DFT results

RuSi [Pm-3m], vacancy-assisted Ir migration, replacing ruthenium, with a ruthenium-site vacancy as its partner / optB86b-vdW on r²SCAN geometries (remark: the same calculation in r2SCAN missed its lab check; an upper bound) / activation energy for diffusion with a frozen-in vacancy concentration: 3.65 eV
Ru2Al3 [I4/mmm], vacancy-assisted Ca migration, replacing aluminum, with an aluminum-site vacancy as its partner / PBEsol on r²SCAN geometries (remark: the same calculation in r2SCAN missed its lab check; an upper bound) / activation energy for diffusion with a frozen-in vacancy concentration: 0.95 eV
ZrN [Fm-3m], Ir migration by the vacancy mechanism, on N's site, paired with a vacancy of N / PBEsol on r²SCAN geometries (remark: the same calculation in r2SCAN missed its lab check) / activation energy for diffusion with a frozen-in vacancy concentration: 3.46 eV